[HSE06 on r²SCAN+rVV10 geometries] Zn₀.₆₇Mg₀.₃₃O:Na (layered hexagonal, planarity enforced, Na = 8.33% of cations, compensating V_O = 4.17% of O sites), stress-free, one quasi-random Zn28Mg16Na4O46 cell (remark: this method missed its lab check): computed bandgap (counting any defect levels) = 2.31 eV
[DFT (r2SCAN)] ferroelectric lithium niobate, Bi_Nb (remark: this charge state isn't settled): Q_Bader(Bi), q = +4 = 2.56 e
[r²SCAN on HSE06 geometries] monoclinic gallium(III) oxide, Zn_Ga-Cl_O associate, charge +1, spin 1/2, on the Ga site with 4 O at a mean 1.84 Å and the O site with 3 Ga at a mean 1.91 Å, about C1 symmetry, nucleus: Cl with 1 Zn at 2.31 Å and 2 Ga at 2.35 to 2.37 Å, part of the defect, 3.18 Å from the atom with the most spin: quadrupolar coupling constant C_Q of chlorine-35 = 13.3 MHz, site spin magnetisation (Voronoi-cell integration) = 0.004 electrons
[HSE06-D3(BJ)//r²SCAN+rVV10] hydroxylated α-Al2O3(0001), with 5.1 terminal OH and 5.1 bridging OH per nm², reaction O-H* + GaMe3 → O-GaMe2* + CH4 (first ligand exchange), 1.37 nm² cell (remark: not checked against measurements; includes a rearrangement after desorption): desorption energy of the gaseous byproduct = 0.00 eV
[r²SCAN+rVV10//rev-vdW-DF2] reaction W(C6H6)2* + O* → W(C6H6)* + cyclo[CH(O)CHCHCHCHCH]* on W(110) (remark: this method puts whole depositions too far uphill; an adsorbate's ring lies on the surface, and has nearly left its metal): reaction energy relative to isolated adsorbed species, without coadsorbate interactions = -2.86 eV
[rev-vdW-DF2] reaction SiH3N(CH3)2* → N(CH3)2* + SiH3* on Si-terminated MnP-type RhSi(011) (axes b < a < c) precovered with 7.6 Cl per nm², 1.58 nm² cell (remark: this method missed its lab check on clean surfaces' barriers; any barrier to entering the layer is left out): transition-state energy referenced to the vapour-phase reactant = -0.51 eV
[HSE06 ΔSCF] non-crystalline HfO₂ layer over a non-crystalline InGaZn₄O₇ underlayer, Hf atom (bonded to 7 O at 2.00 to 2.31 Å; 2.4 Å from the defect's centre; 1.4 Å into the amorphous HfO2 from the interface) at an O vacancy with added 2 H (charge +4; 0.5 Å into the amorphous InGaZn4O7 from the interface) in a stack (remark: atoms' shifts narrowly missed their lab check; one small model of the interface; includes a wider rearrangement of the stack; an unsure alignment; atoms move off their sites; the passivant doesn't stay bonded at the defect; the defect has rebonded away from its first site; the frozen core made Hf's shifts 21% too large in test molecules): Hf 4f core-level shift relative to the same atom in the defect-free structure = 0.66 eV
[rev-vdW-DF2] 5-atom manganese cluster supported on the bare (10-10) surface of wurtzite ZnO, lowest form found, unreacted with the surface (remark: the same calculation in r2SCAN+rVV10 missed its lab check; the flat form isn't level): energy released per atom on forming the adsorbed cluster from free gas-phase atoms (positive if exothermic) = 2.52 eV
[r²SCAN on HSE06 geometries] β-silicon nitride, Ti_Si-Mg_Si associate, charge -1, spin 1/2, about C1 symmetry, nucleus: Ti with 4 N at 1.77 to 1.91 Å, part of the defect, 4.59 Å from the atom with the most spin (remark: not checked against measurements): ⁴⁷Ti quadrupolar coupling constant = -29.1 MHz
[ωB97M-V/C-PCM//B3LYP-D4] aqueous Ti-O scission with HF as the etching species (Ti(OH)₃-OTi(OH)₃ cluster for TiO₂), 1 further explicit water, etchant at 1 mol/L, a path on which the metal first binds the new group (remark: this method missed its lab check; the metal has fewer neighbors than in many solids, so may react far more easily than its film; the metal may hold too few waters; ωB97M-V's barriers on metals are below measured ones; forms with a further bridge, which can be much lower, were left out): ΔG‡ at 25 °C (maximum rise in G from the reactants or any prior minimum) = 73.0 kJ/mol, log10 of the Eyring rate constant per bond (s⁻¹) at 25 °C and 1 M etchant = 0.0
[r²SCAN-D4//ωB97X-D3(BJ)] reactant complex of the gas-phase abstraction Rh(EtCp)(CO)2 + Br → Rh(cyclo[C(CHCH3)CHCHCHCH])(CO)2 + HBr, doublet (remark: not checked against measurements): relative enthalpy at 298 K (vs. separated reactants) = -118.4 kJ/mol
[B3LYP-D4/C-PCM] the first intermediate in the aqueous cleavage of the Si-O bond of Si(OH)2-O in the ring Si(OH)2O(SiH2O)4 (a cluster model of SiO2) by HF with H3PO4, 3 further explicit waters, etchant at 1 mol/L, its parts already together, associative path; at this point: adduct: length of the Si–O bond to the leaving group = 1.784 Å, Si–F distance to the incoming group = 1.710 Å, ∠(new ligand–central atom–leaving group) = 177 °
[RPBE//rev-vdW-DF2] dissociation of adsorbed Al(C₂H₅)₃ into adsorbed Al(C₂H₅)₂ and C₂H₅ on the Al/Rh-terminated RhAl(110) surface already bearing 4.0 C₂H₅ per nm², 1.01 nm² cell (remark: the barrier may be too high, as the path starts above the reactants' lowest state; the layer rearranges into a higher form than its reference, and a lower one may exist; the saddle is mainly another motion than the bond's breaking): transition-state energy referenced to the vapour-phase reactant = 2.32 eV, ΔΔE_TS (covered − clean, each vs. gas phase) = 2.12 eV
[PBEsol ΔSCF on r²SCAN+rVV10 geometries] clean Mo(110) surface, C atom (bonded to H and 2 C, and to Mo of the surface; C-C 1.43 to 1.46 Å, C-surface Mo 2.25 Å; one of 2 alike) of intact adsorbed benzotriazole, coverage 0.89 per nm² (remark: not checked against measurements): core-level C 1s binding-energy shift (relative to C bonded to H and 2 C in gaseous benzotriazole, a mean over 2 such atoms, after adding the adsorbate-free surface's work function) = -1.72 eV
[harmonic transition-state theory on r²SCAN+rVV10//rev-vdW-DF2] decomposition of SiH₃N(CH₃)₂* to SiH₂N(CH₃)₂* + H* over silicon-terminated Mo₃Si(110) with preadsorbed iodine (5.9 atoms/nm²), 1.35 nm² cell (remark: the same calculation in rev-vdW-DF2 missed its lab check on clean surfaces' barriers; the layer rearranges into a higher form than its reference, and a lower one may exist; getting through the layer probably has a higher barrier; may be too fast, as any rise to the separated fragments isn't counted): log10 k_fwd (s⁻¹) at 200 °C = -0.4, log10 k_fwd (s⁻¹) at 300 °C = 1.2, log10 k_fwd (s⁻¹) at 400 °C = 2.4, log10 of the reactive sticking probability at 300 °C, assuming no blocking by the layer = -11.7
[HSE06 (partly with r²SCAN force constants) + T-matrix and Boltzmann transport] 4H-silicon carbide, Ru_C, 4H polytype, quasi-cubic (k) C site, neutral, 1e20 defects/cm³, averaged over directions (remark: the same calculation in r2SCAN missed its lab check; from a small supercell, whose images affect the defect strongly; rough, as it relaxed to another structure than r2SCAN's; that move may be an artifact of one k-point): relative lowering of the 300 K lattice thermal conductivity = 70 %
[r²SCAN-D4/SMD//B3LYP-D4] breaking of the Si-O bond of Si(OH)₂-O in ring Si(OH)₂O(SiH₂O) (strained SiO₂ cluster) by water, with NH₃ assisting, in aqueous solution, 3 further explicit waters, etchant at 1 mol/L, associative path (remark: this method missed its lab check): ΔG‡ at 25 °C (maximum rise in G from the reactants or any prior minimum) = 20.7 kJ/mol, log10 of the Eyring rate constant per bond (s⁻¹) at 25 °C and 1 M etchant = 9.2
[optB88-vdW on rev-vdW-DF2 geometries] bare NiAl(110) surface, ordered monolayer of the thiol C11H24S (R-SH → RS* + ½ H2, R = undecyl), 4.33 molecules per nm², 1 per cell (remark: not checked against measurements; noisy by about 0.05 eV): WF of the uncoated surface = 4.92 eV
[hybrid DFT (HSE06)] cadmium telluride, Ruᵢ (remark: a lower state may be missing; spin-orbit coupling matters here, and is left out; less sure for a partly filled d or f shell; a charge may not be stable; this method missed its lab check): charge-state transition level (2+/+) referenced to the VBM = 0.28 eV, charge-state transition level (2+/+) under the CBM = 1.29 eV
[harmonic transition-state theory on rev-vdW-DF2] surface reaction Al(C₂H₅)Cl* → Al(C₂H₅)* + Cl* over η2-CuAl(001) (Al/Cu termination, b < c < a setting) (remark: this method missed its lab check on barriers): log10 k_fwd (s⁻¹) at 200 °C = 7.1, log10 k_fwd (s⁻¹) at 300 °C = 8.1, log10 k_fwd (s⁻¹) at 400 °C = 8.8, log10 of the reverse rate constant in s⁻¹ at 300 °C, per site at unit coverages = 8.5
[CCSD(T)//ωB97X-D3(BJ)] gaseous InCl2(NMe3), name: dichloro(trimethylamine)indium (remark: not checked against measurements): vertical ionization energy = 7.73 eV, adiabatic ionisation energy = 6.70 eV, VEA = 1.80 eV, adiabatic electron affinity = 2.62 eV, VDE (anion) = 3.42 eV
[HSE06 on r²SCAN geometries] a-InGaZnO (In:Ga:Zn = 2:1:2), Zn atom (bonded to 4 O; 3.90 Å from the defect) at an O vacancy (charge 0; the missing O was bonded to 2 In and 1 Zn; nearest metals In at 1.9 Å, Zn at 2.3 Å, Zn at 2.6 Å, In at 2.7 Å and Zn at 3.2 Å) (remark: such values missed their lab check; a learned potential made the glass; it may ionize in a larger cell): QCC C_Q for Zn-67 = 27.9 MHz
[PBEsol on HSE06 geometries] m-hafnia, W_Hf-La_Hf associate, charge -2, spin 3/2, about C1 symmetry, nucleus: Hf with 7 O at 2.04 to 2.23 Å, 3.35 Å from the atom with the most spin: site spin magnetisation (Voronoi-cell integration) = 0.016 electrons
[DFT (r2SCAN)] cubic boron arsenide (#216), substitutional O on the As site at the B-core 90° Shockley partial, Burgers vector 1/6⟨112⟩, line along ⟨110⟩, glide plane (111), core structure: glide set, with the double-period reconstruction, one defect per 13.5 Å of line: shortest interatomic distance from O in the bulk crystal (charge state 0) = 1.45 Å, Lowdin charge of O, bulk defect in charge state 0 = -0.42 e, Hirshfeld-projected atomic moment of oxygen in the bulk for defect charge 0 = 0.05 μ_B, relaxation volume Ω_rel in the bulk for charge state 0 = -2.3 Å3